{"formula": "amorphous-phase InGaZnO4", "case": "O atom (bonded to 1 In, 1 Ga and 1 Zn; 3.63 Å from the defect) at interstitial H (charge -1; as a hydroxyl; nearest metals Zn at 2.4 Å, Zn at 2.4 Å, Zn at 2.4 Å, Zn at 2.9 Å and Zn at 3.0 Å)", "xc": "HSE06 on r2SCAN geometries", "remark": "such values missed their lab check; a learned potential made the glass; metals trap two of the electrons, and in HSE06 such forms are almost never as stable as charge +1; includes a lasting rearrangement of the glass", "quadrupole coupling C_Q of ¹⁷O [MHz]": -4.49}